Q: What does r2SCAN+rVV10 give for Mn2NbVO7 (Cm) (remark: doubtful: it includes the strain energy of another functional's geometry)?
A: The alloy formation enthalpy from the C2/m parent compounds Mn2V2O7 and Mn2Nb2O7 is -0.579 meV/atom.